| compound | system | method | remark | polymorph energy of the bulk from which the slab was cut, measured from the monoclinic (P21/c) bulk [meV per cation] |
|---|---|---|---|---|
| unsupported 8-cation-layer (011) slab cleaved from ferroelectric o-HfO2 (Pca21) | polarization along c, NH3 adsorbed on both sides, 3 per side per 37 Å² surface cell | r2SCAN+rVV10 | not checked against measurements | 44.8 |
| a free-standing (110) film of 4 cation layers cut from tetragonal (P42/nmc) ZrO2 | indexed on a 3.6 × 3.6 × 5.2 Å cell, bare, held to its symmetry | r2SCAN on r2SCAN+rVV10 geometries | not checked against measurements | 79.8 |
| t-Hf0.5Zr0.5O2 (001) slab in vacuum (P42/nmc, 6 cation layers) | cations ordered in alternating Hf and Zr planes, 1 HF added to each face of the 26 Å² surface cell, Miller indices for a 3.6 × 3.6 × 5.2 Å cell | one-shot HSE06 on r2SCAN+rVV10 orbitals and geometries | not checked against measurements | 125.5 |